crystal & space group & system & functional & remark & result \\
\hline
Pt3PdSi4 & Pm & - & PBEsol & - & density of states within about 0.4 eV of the Fermi level 0.249 states/eV per atom \\
HgBa2CuO4 & P4/mmm & Sb substituting for Hg, 1 in 4 & r2SCAN & doubtful & density of states within about 0.4 eV of the Fermi level 0.162 states/eV per atom \\
MoNbS2Se2 & P3m1 & neutral S vacancy (next to 3 Mo), 24-atom cell & PBEsol+D3(BJ)-ATM+SOC & - & density of states within about 0.4 eV of the Fermi level 0.473 states/eV per atom \\
Mn2Al2PbGe & P4mm & Mo substituting for Mn, 25% Mo & PBE & - & density of states within about 0.4 eV of the Fermi level 0.434 states/eV per atom; spin polarisation near the Fermi level 0.49 %; net spin moment of the cell 7.894 μB; largest spin moment on one atom 2.848 μB \\
WSiC2 & R3m & neutral vacant Si site, 28 atoms/cell & PBEsol & - & density of states within about 0.4 eV of the Fermi level 0.377 states/eV per atom \\
NaBi & P4/mmm & neutral O in an interstitial position, 32 atoms/cell & PBEsol & - & density of states within about 0.4 eV of the Fermi level 0.382 states/eV per atom \\
LuRuB4 & Pbam & C atom occupying a B lattice site (site 1 of 4), doped with 6.25% carbon & r2SCAN & - & density of states within about 0.4 eV of the Fermi level 0.214 states/eV per atom \\
Ta2NbN3 & P3 & neutral vacant N site (next to 2 Nb and 3 Ta), 36 atoms/cell & r2SCAN & - & density of states within about 0.4 eV of the Fermi level 0.183 states/eV per atom \\
BiInAsSb & R3m & neutral As-on-Bi antisite, 28-atom cell & r2SCAN & - & density of states within about 0.4 eV of the Fermi level 0.476 states/eV per atom \\
SbTaS2Se2 & P-6m2 & - & PBE+D3(BJ) & - & density of states within about 0.4 eV of the Fermi level 0.548 states/eV per atom; shear modulus (Hill average) 18.79 GPa; Young's modulus (Hill average) 49.38 GPa; elastic constant C11 131.6 GPa; elastic constant C12 43.61 GPa; elastic constant C13 14.88 GPa \\
Fe2ScIn3S8 & R-3m & - & PBEsol & - & density of states within about 0.4 eV of the Fermi level 0.408 states/eV per atom; spin polarisation near the Fermi level -97.21 %; largest spin moment on one atom 3.262 μB \\
RbHg4As3 & P4/mmm & - & PBEsol+D3(BJ) & - & density of states within about 0.4 eV of the Fermi level 0.379 states/eV per atom \\
IrAuAg2 & Pmm2 & neutral Ir on the Au site, 32 atoms/cell & LDA & - & density of states within about 0.4 eV of the Fermi level 0.695 states/eV per atom \\
Ti2WMoSe4Te3S & Pm & - & SCAN & - & density of states within about 0.4 eV of the Fermi level 0.504 states/eV per atom \\
WAl4 & I4/m & Ta atom occupying a W lattice site, 1 in every 5 substituted & PW91 & - & density of states within about 0.4 eV of the Fermi level 0.465 states/eV per atom \\
Cu3SSe2 & Cmcm & P atom occupying a Se lattice site, 1 in every 12 substituted & PBEsol & - & density of states within about 0.4 eV of the Fermi level 0.373 states/eV per atom \\